Computed values

With HSE06, we obtain for Sn2CaK2S4 (C2/m) a theoretical smallest valence-to-conduction band gap at the same k-point of 1.717 eV.
With HSE06, we obtain for the (10-10) corundum-type In2S3 surface (film thickness 5.7 Å) an E_vac − E_CBM of 4.26 eV.
With r²SCAN, we obtain for Hf substituting for Ca (Hf_Ca) in In5ZnCa (P4/mmm) (1 out of 4) a D(E) averaged from about 0.4 eV below to about 0.4 eV above E_F of 0.371 states/eV per atom.
With r²SCAN, we obtain for Sn2Au5Sb2 (C2/m) (remark: without LO-TO splitting) a highest optical phonon frequency at Γ of 135 1/cm.